DFT results

HCOOH on Mo(110) in the presence of preadsorbed acac (2.3 ligands/nm²), 1.75 nm² cell, acac: acetylacetonate by RPBE//rev-vdW-DF2 (remark: the same calculation in rev-vdW-DF2 missed its lab check on clean surfaces; the layer has a lower arrangement that the search missed) -> adsorption energy (negative if bound) 0.14 eV